(0001) trigonal Sc<sub>2</sub>Zr<sub>2</sub>Tl<sub>4</sub>C<sub>3</sub> surface (P-3m1, trigonal) | RPBE (remark: on (0001), next to Tl) | dissociative adsorption barrier of gas-phase H<sub>2</sub> (RPBE): 1.85 eV | transition-state energy E<sub>TS</sub> for dissociative adsorption of H<sub>2</sub> with the RPBE functional: 1.85 eV | DFT-RPBE energy of side-by-side H<sub>2</sub> dissociation products: 1.54 eV
Hf8Cu5Pb2 (Cmmm), (010) surface | RPBE (remark: on (010), next to Pb) | dissociative adsorption barrier of gas-phase H<sub>2</sub> (RPBE): 2.02 eV | transition-state energy E<sub>TS</sub> for dissociative adsorption of H<sub>2</sub> with the RPBE functional: 2.02 eV | DFT-RPBE energy of side-by-side H<sub>2</sub> dissociation products: 1.75 eV
(111) cubic Pt<sub>6</sub>CuGa surface (Fm-3m, cubic) | RPBE (remark: on the Pt3Cu side of (111), nearest to Pt) | dissociative adsorption barrier of gas-phase H<sub>2</sub> (RPBE): 0.14 eV | transition-state energy E<sub>TS</sub> for dissociative adsorption of H<sub>2</sub> with the RPBE functional: 0.14 eV